Ir6Cu3AlIn2 (C2/m) | GGA-PBEsol | ⟨d$_{NN}$⟩ (Ir site, 12-fold coordination) 2.727 Å
Ir$_{6}$Ru$_{2}$Cr (C2/m) | r2SCAN meta-GGA | ⟨d$_{NN}$⟩ (Ir site, 12-fold coordination) 2.703 Å
Fe3Ir5CoNi (Pm) | GGA-PBEsol | ⟨d$_{NN}$⟩ (Ir site, 12-fold coordination) 2.598 Å